First-principles data

Within HSE06, K5RbAu2Br4 [C2] is found to have a mean interatomic distance between rubidium and its 6 nearest neighbouring atoms of 3.459 Å and a mean interatomic distance between potassium and its 6 nearest neighbouring atoms of 3.378 Å.
Within r2SCAN, ordered Sc0.25In0.5Ga0.25N(010) [C2/m] (slab thickness = 4.8 Å) is found to have a surface energy of 2.25 J/m².